First-principles data

wurtzite AlN with O on 6.25% of the anion sites and compensating vacancies on 2.08% of the cation sites, (0001) film at -1% biaxial strain, Al47N45O3 cell / DFT (r2SCAN) (remark: the same calculation in r2SCAN+rVV10 missed its lab check) / electromechanical coupling kt²: 4.8 %